First-principles data

The S-F pair (S_C–F_i) in 4H-SiC (lowest-energy configuration for each charge state) was studied in HSE06 (remark: not checked against measurements), where its lowest eigenvalue of the elastic dipole tensor in charge state +1, with the Fermi level at the VBM (positive for lattice expansion) equals 23.3 eV, its elastic dipole tensor, middle principal component, q = +1, EF at VBM, positive if the defect expands the lattice equals 25.5 eV and its largest eigenvalue of the defect force-dipole tensor at charge +1, with the Fermi level at the valence band edge (positive when the defect expands the lattice) equals 25.9 eV.